Simulation summary

La2NiReO6 in #148 by r2SCAN+U+rVV10 (remark: the magnetic order is undecided) → magnetization M 0.10 μB per atom
MgMnF4 in #14 by r2SCAN+U → magnetization M 0.00 μB per atom
VMoC2 in R-3m by r²SCAN → magnetization M 0.00 μB per atom
Ti7In in #187 by r²SCAN → magnetization M 0.00 μB per atom
KNa5Nb2O8 in #81 by r²SCAN → magnetization M 0.00 μB per atom
LaGaGe in #109 by r²SCAN → magnetization M 0.00 μB per atom
lithium tantalate in #204 by r²SCAN → magnetization M 0.00 μB per atom
copper metasilicate in #62 by r²SCAN → magnetization M 0.00 μB per atom
Pd6GeSiP in #174 by r²SCAN → magnetization M 0.00 μB per atom
LiMnPd2 in #225 by r²SCAN → magnetization M 1.16 μB per atom
RbPb2Br5 in #140 by r²SCAN → magnetization M 0.00 μB per atom
BaSr3Mn4O12 in #187 by r2SCAN+U → magnetization M 0.00 μB per atom
NbMoSi4 in P6422 by r²SCAN → magnetization M 0.00 μB per atom
K2Cd(SeO3)2 in R-3m by HSE → magnetization M 0.00 μB per atom
Li13Sb3Te2 in #12 by GGA-PBEsol → magnetization M 0.00 μB per atom
K2NiF4-type rubidium tetrafluorozincate in #139 by GGA-PBE → magnetization M 0.00 μB per atom